Computed values

Q: What does r²SCAN give for CaTiP2O8 [C2/m] ((100) in-plane biaxial strain of +3.6%, no out-of-plane cell relaxation)?
A: The median optical transition energy is 8.655 eV and the ⟨σ∥⟩ (tension positive) is 7.435 GPa.

Task: estimate the HSE06 result for YbFCl [P4/nmm].
Answer: median optical transition energy 12.40 eV

Q: What does mTASK give for HfV2WO10 [P4]?
A: The median optical transition energy is 6.363 eV.

Task: estimate the GGA-PBEsol result for Hg3GeO4 [P1].
Answer: median optical transition energy 4.931 eV

Task: estimate the LDA result for B4BiAsSb2 [Amm2] ((001) in-plane biaxial strain of +1.6%, no out-of-plane cell relaxation).
Answer: median optical transition energy 4.331 eV